Calculations on KNaO (Cmmm) with PBEsol yield a formation energy referenced to the P42/mnm phases of K2O and Na2O of 13.39 meV atom⁻¹.
With PBEsol, we obtain for KNa3O2 (Imma) a formation energy referenced to the P42/mnm phases of K2O and Na2O of 20.76 meV atom⁻¹.